Simulation summary

Na$_2$CN$_2$ (space group C2/m) by r2SCAN meta-GGA → volume 13 Å³/atom
Sm$_7$Hg$_6$Si$_2$ (samarium mercury silicide) (space group P2/m) by r2SCAN meta-GGA → volume 26 Å³/atom
PdICl (space group Pca2$_1$) by r2SCAN+rVV10 → volume 27 Å³/atom
BaCuSi$_2$P$_3$ (space group P2$_1$/m) by r2SCAN meta-GGA → volume 22 Å³/atom
KScW2O8 (space group P2/c) by r2SCAN meta-GGA → volume 13 Å³/atom
CaZrCoSi (calcium zirconium cobalt silicide) (space group P4/nmm) by r2SCAN meta-GGA → volume 22 Å³/atom
KCaSb (potassium calcium antimonide) (space group Pnma), no spin by r2SCAN meta-GGA → volume 36 Å³/atom
BiSbAs$_2$ (space group R3m) by r2SCAN meta-GGA → volume 28 Å³/atom